With TASK on r2SCAN geometries, we obtain for β-Ga2O3 (C2/m) with Te on 4.17% of the Ga sites (1.6×10²¹ cm⁻³) (periodic array of neutral dopants, site beside 6 O, at the undoped r2SCAN lattice, site symmetry m, no spin-orbit coupling) (remark: not checked against measurements; another form is close in energy, and other methods may prefer it) a calculated ε̄_p(maj) − EV of the in-gap Te p level, majority spin of 3.60 eV, a calculated lower edge of the majority-spin Te p in-gap level relative to the valence band maximum of 3.47 eV, a calculated upper edge of the majority-spin tellurium p level in the band gap above the valence-band maximum of 3.68 eV, an occupied fraction of the majority-spin Te p-derived defect level in the energy gap of 100 % and a majority-spin Te p gap-level weight on Te of 54 %.